Calculations on an O vacancy near the SiO<sub>2</sub>/Si<sub>0.75</sub>Ge<sub>0.25</sub>(001) interface, with Si<sub>0.75</sub>Ge<sub>0.25</sub> strained to Si (5.7 Å into the amorphous SiO2 from interface 1, total charge 0, reaction: Si-Si + H2O → Si-OH + H-Si) with r2SCAN+rVV10 + transition-state theory with a kT/h prefactor (remark: one path at one site in one model; not checked against measurements) yield a log10 of the zero-point-corrected forward rate per second (at 125 °C) of -4.1, a log10 of the zero-point-corrected forward rate per second (at 400 °C) of 3.1, a log10 of the zero-point-corrected reverse rate per second (at 125 °C) of -26.4 and a log10 of the zero-point-corrected reverse rate per second (at 400 °C) of -10.1.
With RPBE + transition-state theory with a kT/h prefactor, we obtain for a Si dangling bond (backed by three Si, a centre of the Pb family) near the interface of Si(001)/SiO<sub>2</sub> interface, model 2 (1.2 Å into the Si from interface 2, total charge 0, reaction: Si-H + H2O → Si-OH + H2) (remark: one path at one site in one model; a route with other bond changes is lower; not checked against measurements) a log10 of the zero-point-corrected forward rate per second (at 125 °C) of -7.1, a log10 of the zero-point-corrected forward rate per second (at 400 °C) of 1.3, a log10 of the zero-point-corrected reverse rate per second (at 125 °C) of -12.4 and a log10 of the zero-point-corrected reverse rate per second (at 400 °C) of -1.9.